DFT results

Task: estimate the r2SCAN result for an O vacancy with added H near the interface of amorphous HfO2 on amorphous InGaZn4O7 (2.7 Å into the amorphous InGaZn4O7 from interface 1) (remark: one site in one model; includes a wider rearrangement of the stack; a lower structure may be missing; the passivant doesn't stay bonded at the defect; not checked against measurements).
Answer: H binding energy relative to interstitial H 5.8 Å into a-InGaZn4O7, positive if bound, EF at the VBM of a-InGaZn4O7 0.33 eV and E_bind (> 0 if bound) relative to interstitial H 5.8 Å into amorphous InGaZn4O7, EF at CBM (a-InGaZn4O7) 0.33 eV